Computed values

According to hybrid DFT (HSE06), Ti3Pt3Ge2Si (Imm2) (-1.6% biaxial strain in the (001) plane) has a theoretical minimum direct band gap of 1.781 eV.
At the hybrid DFT (HSE06) level, CsAlS2 (C2/c) shows a theoretical minimum direct band gap of 4.516 eV, a VRH shear modulus G of 7.69 GPa, an E_Hill of 19.81 GPa, a Poisson's ratio (Voigt–Reuss–Hill average) of 0.288, a polycrystalline P-wave velocity of 2.977 km s⁻¹ and a v_t (polycrystal) of 1.624 km s⁻¹.
According to DFT (LDA), In2Al4As3P3 (P3m1) ((0001) biaxial strain, ε = +0.75%) (remark: doubtful: the result may owe much to the strain of another method's geometry) has a theoretical minimum direct band gap of 0.862 eV.
At the HSE12 level, PtGeS (Pca21) shows a theoretical minimum direct band gap of 2.183 eV.
At the r²SCAN+SOC level, SnHg3S4 (P-43m) (+2% (001) biaxial strain, out-of-plane dimension fixed) shows a theoretical minimum direct band gap of 1.163 eV.
According to mTASK, MgSnPSb (I212121) has a theoretical minimum direct band gap of 1.734 eV.
According to PBE0-1/3, ordered Hf0.8Zr0.2S2 (P-3m1) has a theoretical minimum direct band gap of 3.669 eV.
According to r²SCANh, ordered Mg0.25Zn0.75S0.5Te0.5 (R3m) has a theoretical minimum direct band gap of 1.511 eV.
According to hybrid DFT (HSE06), La2YScO6 (P-6m2) (-3% [0001] uniaxial strain) has a theoretical minimum direct band gap of 3.032 eV, a strain-induced change in total energy of 18.97 meV per atom and a uniaxial normal stress (compression negative) of -10.29 GPa.
At the DD-r²SCANH level, C5H8S3 (C2/c) shows a theoretical minimum direct band gap of 4.964 eV.
According to DFT (PBEsol), La3AsS3 (P21/m) has a theoretical minimum direct band gap of 0.158 eV.
According to hybrid DFT (HSE06), β-gallium nitride (+1.6% [110] uniaxial strain, lateral dimensions fixed) has a theoretical minimum direct band gap of 2.897 eV, a hole effective mass (harmonic mean over directions) of 0.425 m_e, a strain-induced change in total energy of 3.323 meV per atom and a uniaxial normal stress (compression negative) of 5.917 GPa. In the lab, unstrained GaN (P63mc) shows a hole mass of 0.6 m_e (300 K). In the lab, unstrained GaN (zincblende, F-43m) shows a band gap of 3.3 eV (0 K, direct).
At the LC-ωPBE level, PbCd2SeTe2 (P3m1) shows a theoretical minimum direct band gap of 5.492 eV.
At the hybrid DFT (HSE06) level, K2MgCl2I2 (I4/mmm) (at 1 GPa) shows a theoretical minimum direct band gap of 4.828 eV and a median of the energy distribution of optical transitions of 9.330 eV.
At the hybrid DFT (HSE06) level, Mg2ZnBN3 (P63/mmc) shows a theoretical minimum direct band gap of 2.103 eV and a hole effective mass (harmonic mean over directions) of 0.510 m_e.
According to DSH, Zr2N2O (I4/mmm) ((100) biaxial strain, ε = +2%) has a theoretical minimum direct band gap of 3.626 eV.